Simulation summary

Compound; Space group; Theory; Result
TlSe-type KInS2; -; r²SCAN; "magnitude of the In quadrupole coupling constant 120 MHz; frequency of the uppermost In NQR line 20.1 MHz; zz component of the S electric-field-gradient tensor in its principal axis system -9.94 ×10²¹ V/m²; η_Q(S) 0.54; magnitude of the S quadrupole coupling constant 16.7 MHz; frequency of the uppermost S NQR line 8.73 MHz"
Sc4RuRh2Sn; No. 166; r²SCAN; "number of electrons in occupied 3d states per Sc atom 1.8; E_F-referenced center of mass of the occupied Sc 3d partial DOS -2.31 eV; number of electrons in occupied 4d states per Ru atom 7.6; E_F-referenced center of mass of the occupied Ru 4d partial DOS -2.20 eV; number of electrons in occupied 4d states per Rh atom 8.4; E_F-referenced center of mass of the occupied Rh 4d partial DOS -2.69 eV"
ScMgCu4Ga2; P4/mmm; r²SCAN; bulk modulus K 111 GPa
Y3Au4Zn7; C2/m; r²SCAN; "average partial charge on yttrium by Bader partitioning 1.77 e; average partial charge on gold by Bader partitioning -1.37 e; average partial charge on zinc by Bader partitioning 0.02 e"
CsRbCdSn; No. 11; r²SCAN; calculated direct gap E_g,dir with spin-orbit coupling included 0.45 eV
Li3AgAt4; No. 121; r2SCAN+rVV10; V/N 35.8 A^3/atom
TlCr2Br6; No. 162; HSE; calculated lowest direct bandgap 0.20 eV
Sc4BiAs2; No. 63; r²SCAN; DOS at the Fermi level (SOC included) 0.60 per eV per atom